Formula & Space group & System & Functional & Remark & Result \\
\hline
wurtzite AlN & P63mc & Si on N's site, charge -1, atom: Al with 3 N at 1.89 to 1.90 Å and 1 Si at 2.19 Å, 2.2 Å from the defect & r2SCAN ΔSCF & such values missed their lab check, which had only other elements & Al 2p core-level shift relative to the perfect crystal -1.56 eV; initial-state contribution to the Al 2p core-level shift relative to the perfect crystal -1.16 eV; screening contribution to the Al 2p binding-energy shift with respect to the pristine crystal -0.40 eV \\
all-amorphous Al$_{2}$O$_{3}$-on-In$_{3}$GaZn$_{2}$O$_{8}$ stack & - & Al atom (bonded to 5 O at 1.77 to 1.96 Å; 5.3 Å into the amorphous Al2O3 from the interface) in a stack & PBEsol ΔSCF on HSE06 geometries & atoms' shifts narrowly missed their lab check; one small model of the interface; the frozen core made Al's shifts 12% off in test molecules & Al 2p core-electron binding energy shift (ΔCEBE), with the a-Al$_{2}$O$_{3}$ interior average set to zero -0.35 eV; Al 2p BE shift due to initial-state effects, relative to the average BE inside the a-Al$_{2}$O$_{3}$ layer -0.35 eV; core-hole screening contribution to the Al 2p shift with respect to the average line in the interior of the amorphous Al$_{2}$O$_{3}$ 0.00 eV \\